Computed values

We ran rev-vdW-DF2//r2SCAN+rVV10 on the reaction [C4H9S]* + WF6 → F* + [C4H9S]WF5 at a full inhibitor layer of butanethiol (bound by BuSH → C4H9S* + ½ H2; 5.6 per nm²), less one molecule per cell, on bare (100) face of TiN (surface cell area 1.78 nm²) (remark: not checked against measurements; other bonds change too; the reference layer relaxed to a lower form) and found that its reaction energy (from the separated reactants to the separated products) is 0.44 eV.